Simulation summary

Task: estimate the RPA@PBEsol//r2SCAN+rVV10 result for EtOH adsorbed on amorphous HfO2 with 6.7 F per nm² (coverage 0.84 per nm², intact) (remark: not checked against measurements; one small patch, and a learned potential made the glass; the surface is metastable, as it has a lower form; a bond of the surface opens).
Answer: adsorption energy E<sub>ads</sub> (negative = exothermic) -1.47 eV

Task: estimate the rev-vdW-DF2 result for PhEt adsorbed on Mo(111) (PhEt: ethylbenzene) (remark: this method missed its lab check).
Answer: E<sub>ads</sub> (negative if bound) -2.04 eV and E<sub>f</sub> (vs. CH<sub>4</sub>(g), H<sub>2</sub>(g)) 5.46 eV

Task: estimate the RPA@PBEsol//r2SCAN+rVV10 result for AlMe3 adsorbed on chlorinated rutile TiO2(110), with 2.6 terminal Cl and 2.6 bridging Cl per nm² (adsorbed as the whole molecule, 0.87 per square nanometre) (remark: not checked against measurements; depends on the slab's thickness; counts from the monomer, though the vapour can be largely dimers; at best metastable, as a reacted form is lower in r2SCAN+rVV10).
Answer: adsorption energy E<sub>ads</sub> (negative = exothermic) -0.98 eV

Task: estimate the ωB97M-V//r2SCAN+rVV10 result for ClF3 adsorbed on bare MgO(100) (coverage 0.71 per nm², intact) (remark: not checked against measurements; at best metastable, as a reacted form is lower in r2SCAN+rVV10).
Answer: adsorption energy E<sub>ads</sub> (negative = exothermic) -1.31 eV

Q: What does r2SCAN+rVV10 give for SiH2(NEt2)2 adsorbed on a free monolayer of MoS2 (coverage 0.72 per nm², intact) (remark: not checked against measurements)?
A: The adsorption energy E<sub>ads</sub> (negative = exothermic) is -0.68 eV.

Q: What does r2SCAN+rVV10 give for HfCl<sub>4</sub> adsorption on NH<sub>2</sub>- and H-covered Si(100)-2×1, one NH<sub>2</sub> and one H per dimer, all NH<sub>2</sub> on the same side of the row (adsorbed as the whole molecule, 0.85 per square nanometre) (remark: not checked against measurements)?
A: The adsorption energy E<sub>ads</sub> (negative = exothermic) is -1.83 eV.

Q: What does r2SCAN+rVV10 give for adsorbed F<sub>2</sub> on CH<sub>3</sub>-terminated amorphous SiO<sub>2</sub>, with 4.1 CH<sub>3</sub> per nm² bonded to surface Si (adsorbed as the whole molecule, 0.69 per square nanometre) (remark: not checked against measurements; one small patch, and a learned potential made the glass; at best metastable, as a reacted form is lower in r2SCAN+rVV10)?
A: The adsorption energy E<sub>ads</sub> (negative = exothermic) is -0.19 eV.

Task: estimate the rev-vdW-DF2 result for Al(CH<sub>3</sub>)<sub>2</sub>F* on Rh(111) (remark: this method missed its lab check; some starts fell apart, so it may be short-lived).
Answer: E<sub>ads</sub> (negative if bound) -1.95 eV and formation energy relative to Al(s), CH<sub>4</sub>(g), HF(g) and H<sub>2</sub>(g) -2.04 eV

Q: What does HSE06-D3//r2SCAN+rVV10 give for AlMeCl2 adsorbed on bare Ge(100), with buckled dimers (p(2×2)) (adsorbed as the whole molecule, 0.78 per square nanometre) (remark: the same calculation in r2SCAN+rVV10 missed its lab check; counts from the monomer, though the vapour can be largely dimers)?
A: The adsorption energy E<sub>ads</sub> (negative = exothermic) is -1.79 eV.

Task: estimate the rev-vdW-DF2 result for the Si-terminated MoSi<sub>2</sub>(10-11) slab (hexagonal bulk structure) with SiH<sub>4</sub> adsorbed (remark: this method missed its lab check).
Answer: E<sub>ads</sub> (negative if bound) -0.23 eV

Task: estimate the rev-vdW-DF2 result for ZnEt2 adsorbed on Ru(0001), with a quarter layer of O in hcp hollows (2×2) (adsorbed as the whole molecule, 0.57 per square nanometre) (remark: not checked against measurements; at best metastable, as a reacted form is lower in r2SCAN+rVV10).
Answer: adsorption energy E<sub>ads</sub> (negative = exothermic) -1.17 eV

Q: What does rev-vdW-DF2//r2SCAN+rVV10 give for the SiBr<sub>4</sub>/β-Si<sub>3</sub>N<sub>4</sub>(0001) adsorption system with site densities of 6.0 per nm² for NH<sub>2</sub> and 6.0 per nm² for NH (adsorbed as the whole molecule, 0.67 per square nanometre) (remark: not checked against measurements)?
A: The adsorption energy E<sub>ads</sub> (negative = exothermic) is -0.37 eV.

Task: estimate the r2SCAN+rVV10//rev-vdW-DF2 result for AlCl2F on Al/Ni-terminated NiAl(110) (remark: the same calculation in rev-vdW-DF2 missed its lab check).
Answer: E<sub>ads</sub> (negative if bound) -2.00 eV and formation energy relative to Al(s), HCl(g), HF(g) and H<sub>2</sub>(g) -5.35 eV

Q: What does rev-vdW-DF2 give for surface-bound Al(CH<sub>3</sub>CH(CH<sub>2</sub>)CH<sub>3</sub>)F<sub>2</sub> on Al<sub>3</sub>Ti (110), Al-terminated (remark: this method missed its lab check)?
A: The E<sub>ads</sub> (negative if bound) is -1.99 eV and the formation energy relative to Al(s), CH<sub>4</sub>(g), HF(g) and H<sub>2</sub>(g) is -2.12 eV.

Q: What does rev-vdW-DF2//r2SCAN+rVV10 give for HfCl<sub>4</sub> adsorbed on the clean GaSb(110) surface (adsorbed as the whole molecule, 0.63 per square nanometre) (remark: the same calculation in r2SCAN+rVV10 missed its lab check)?
A: The adsorption energy E<sub>ads</sub> (negative = exothermic) is -0.81 eV.

Q: What does rev-vdW-DF2 give for GaMe3 adsorbed on bare Ta(110) (coverage 0.81 per nm², intact) (remark: the same calculation in r2SCAN+rVV10 missed its lab check; at best metastable, as a reacted form is lower in r2SCAN+rVV10)?
A: The adsorption energy E<sub>ads</sub> (negative = exothermic) is -1.71 eV.

Task: estimate the r2SCAN+rVV10 result for CF<sub>2</sub>/hexagonal La<sub>2</sub>O<sub>3</sub>(0001) (clean) (adsorbed as the whole molecule, 0.83 per square nanometre) (remark: not checked against measurements; at best metastable, as a reacted form is lower in r2SCAN+rVV10).
Answer: adsorption energy E<sub>ads</sub> (negative = exothermic) -1.99 eV

Task: estimate the rev-vdW-DF2 result for Hacac adsorbed on Ni/Si-terminated NiSi(111) (Hacac: acetylacetone (enol)) (remark: this method missed its lab check).
Answer: E<sub>ads</sub> (negative if bound) -1.72 eV and E<sub>f</sub> [CH<sub>4</sub>(g)/H<sub>2</sub>O(g)/H<sub>2</sub>(g) reference] 3.58 eV

Task: estimate the rev-vdW-DF2 result for MeSH adsorbed on bare θ-TaN(0001), ending in Ta (coverage 1.12 per nm², intact) (remark: the same calculation in r2SCAN+rVV10 missed its lab check; the surface is metastable, as it has a lower form; at best metastable, as a reacted form is lower in r2SCAN+rVV10).
Answer: adsorption energy E<sub>ads</sub> (negative = exothermic) -2.04 eV

Q: What does r2SCAN+rVV10//rev-vdW-DF2 give for Ni(dmap)2 adsorbed on Si-terminated NiSi2(111) (dmap: 1-dimethylamino-2-propoxide) (remark: the same calculation in rev-vdW-DF2 missed its lab check)?
A: The E<sub>ads</sub> (negative if bound) is -1.72 eV and the formation energy E<sub>f</sub> with respect to solid nickel and gaseous CH<sub>4</sub>, H<sub>2</sub>O, NH<sub>3</sub> and H<sub>2</sub> is 9.10 eV.

Task: estimate the optB88-vdW//rev-vdW-DF2 result for AlH<sub>2</sub>F adsorbed on the Al/Ir termination of IrAl(110) (remark: the same calculation in rev-vdW-DF2 missed its lab check; a bond is so stretched that an adsorbate may be little more than its pieces).
Answer: E<sub>ads</sub> (negative if bound) -3.31 eV and formation energy with Al(s), HF(g) and H<sub>2</sub>(g) as reference states -3.98 eV

Q: What does rev-vdW-DF2 give for SiH2(NHtBu)2 adsorbed on bare C54-TiSi2(001) (coverage 0.64 per nm², intact) (remark: not checked against measurements; the thin slab distorts; the surface is metastable, as it has a lower form; at best metastable, as a reacted form is lower in r2SCAN+rVV10)?
A: The adsorption energy E<sub>ads</sub> (negative = exothermic) is -1.52 eV.

Q: What does rev-vdW-DF2 give for 2,2,6,6-tetramethyl-3,5-heptanedione (enol) adsorbed on bare TiN(100) (coverage 0.56 per nm², intact) (remark: the same calculation in r2SCAN+rVV10 missed its lab check)?
A: The adsorption energy E<sub>ads</sub> (negative = exothermic) is -1.81 eV.

Q: What does optB88-vdW//rev-vdW-DF2 give for surface-bound SiBr<sub>3</sub>N(CH<sub>3</sub>)<sub>2</sub> on (210)-oriented TiSi (silicon termination, axial lengths b < c < a) (remark: the same calculation in rev-vdW-DF2 missed its lab check)?
A: The E<sub>ads</sub> (negative if bound) is -1.15 eV and the formation energy with gas-phase CH<sub>4</sub>, NH<sub>3</sub>, SiH<sub>4</sub>, HBr and H<sub>2</sub> molecules as reference is -2.23 eV.

Q: What does RPBE//rev-vdW-DF2 give for CH4 adsorbed on Si-terminated ZrSi2(021) (axes c < a < b) (remark: the same calculation in rev-vdW-DF2 missed its lab check)?
A: The E<sub>ads</sub> (negative if bound) is 0.05 eV.

Task: estimate the optB88-vdW//rev-vdW-DF2 result for SiF<sub>2</sub>* on Ir(111) (remark: the same calculation in rev-vdW-DF2 missed its lab check).
Answer: E<sub>ads</sub> (negative if bound) -3.11 eV and E<sub>f</sub> [HF(g)/SiH<sub>4</sub>(g)/H<sub>2</sub>(g) reference] -4.31 eV

Task: estimate the RPBE-D3//r2SCAN+rVV10 result for H<sub>2</sub>O on hydroxylated SrO-terminated tetragonal SrTiO<sub>3</sub>(001) with 3.3 μ2-OH (Sr–OH–Sr) and 3.3 lattice OH per nm² (adsorbed as the whole molecule, 0.83 per square nanometre) (remark: not checked against measurements; the real surface's reconstruction is left out; the surface is metastable, as it has a lower form).
Answer: adsorption energy E<sub>ads</sub> (negative = exothermic) -0.77 eV

Task: estimate the optB88-vdW//rev-vdW-DF2 result for SiH3N(C(CH3)(NCH(CH3)2))(CH(CH3)2) adsorbed on Co/Si-terminated CoSi(100) (remark: the same calculation in rev-vdW-DF2 missed its lab check; some starts fell apart, so it may be short-lived).
Answer: E<sub>ads</sub> (negative if bound) -2.51 eV and formation energy with CH<sub>4</sub>(g), NH<sub>3</sub>(g), SiH<sub>4</sub>(g) and H<sub>2</sub>(g) as reference species 3.86 eV

Task: estimate the CCSD(T)-corrected RPA+rSE//r2SCAN+rVV10 result for SiCl<sub>4</sub> on 4H-polytype SiC(0001) whose top Si atoms each carry one OH (adsorbed as the whole molecule, 1.02 per square nanometre) (remark: not checked against measurements; an idealized termination).
Answer: adsorption energy E<sub>ads</sub> (negative = exothermic) -0.31 eV

Q: What does RPBE give for atomic F adsorbed on bare W(110) (coverage 0.88 per nm²) (remark: the same calculation in r2SCAN+rVV10 missed its lab check)?
A: The adsorption energy E<sub>ads</sub> (negative = exothermic) is -4.57 eV and the adsorption energy relative to ½ F<sub>2</sub> is -3.59 eV.

Q: What does rev-vdW-DF2//r2SCAN+rVV10 give for MeOH adsorbed on hydroxylated α-Al2O3(0001), with 15.3 bridging OH per nm² (adsorbed as the whole molecule, 0.73 per square nanometre) (remark: not checked against measurements)?
A: The adsorption energy E<sub>ads</sub> (negative = exothermic) is -0.68 eV.

Task: estimate the RPBE//rev-vdW-DF2 result for F(ads) on Ti<sub>5</sub>Si<sub>3</sub>(0001), Si/Ti-terminated (remark: the same calculation in rev-vdW-DF2 missed its lab check; its magnetic state may differ from rev-vdW-DF2's; the program warned about an electronic state).
Answer: E<sub>ads</sub> (negative if bound) -5.81 eV and E<sub>f</sub> (vs. HF(g), H<sub>2</sub>(g)) -2.13 eV